DFT results

We ran LAK with a full core hole on r2SCAN geometries on an O atom (neighbours Zn at 1.97 Å (which has 4 O), Zn at 2.03 Å (4 O), In at 2.11 Å (5 O), In at 2.31 Å (6 O); 2.23 Å from the defect) at an O vacancy (charge +2; the missing O was bonded to 2 In and 2 Zn; nearest metals Zn at 1.7 Å, In at 2.2 Å, In at 2.3 Å, Zn at 2.9 Å and Zn at 3.2 Å) in amorphous In-Zn oxide (In:Zn = 1:2) (1 eV broadening, energy scale calibrated to ZnO's measured peak) (remark: such values missed their lab check; a learned potential made the glass) and found that its oxygen K-edge photoabsorption onset (defined by σ reaching 0.25 Mb) is 531.74 eV, its absorption-weighted mean photon energy ⟨E⟩ at the O K edge from 528 to 548 eV is 538.25 eV, its energy of the 1st of 4 peaks in the oxygen K-edge X-ray absorption spectrum is 534.0 eV, its photon energy of O K-edge absorption peak 2 of 4 is 537.8 eV, its energy of the 3rd of 4 absorption maxima at the oxygen K edge is 543.0 eV and its oxygen K-edge absorption peak energy (4th of 4 peaks) is 546.2 eV.
We ran DD-PBE0 on HSE06 geometries on an Y-for-Al substitution neighboring a Cl-for-O substitution (Y_Al–Cl_O) in α-aluminium oxide (charge +2, spin 1/2, about C1 symmetry, nucleus: Al with 6 O at 1.84 to 1.98 Å, 1.87 Å from the atom with the most spin) and found that its aluminum-27 nuclear quadrupole coupling eQV_zz/h is -1.88 MHz and its Voronoi spin population of the atom is -0.007 electrons.